Crystal & Space group & System & Method & Remark & Defect formation enthalpy ΔH$_f$ [eV] \\
\hline
ordered Hf$_{0.5}$Ti$_{0.5}$Te$_2$ & P$\bar{3}$m1 & neutral hafnium vacancy defect (VHf), 36-atom cell, chemical potentials of the pure elements & SevenNet-0 (machine-learned potential) & doubtful: it includes the strain energy of another functional's geometry & 2.98 \\